First-principles data

Compound	Space group	Functional	Lattice parameter along the a axis [Å]	Lattice parameter c [Å]	observed
ThIr₃B₂	P6/mmm	r2SCAN	5.465	3.232	a = 5.449, c = 3.23 Å (CeCo3B2 type)